Simulation summary

r2SCAN run on Li6Si2O7 (P-421m) (remark: without LO-TO splitting) finished: highest Γ-point phonon frequency = 1065 1/cm
HSE06 run on HgBr (I4/mmm) finished: calculated min. direct gap = 3.30 eV
r²SCAN+rVV10 run on ZnS2O4 (C2/c, monoclinic) finished: average volume per atom = 13 Å3/atom
Boltzmann equation in r²SCAN+rVV10 run on MgTb8O8Cl10 (P-3m1, trigonal), temperature: 300 finished: κ_l,avg (300 K, phonon BTE, r2SCAN) = 10.57 W m-1 K-1, mean phonon Γ/ω at 300 K (r2SCAN BTE) = 1.4 %, Wigner coherence term as a fraction of the total lattice thermal conductivity at 300 K (r2SCAN, Boltzmann transport) = 1 %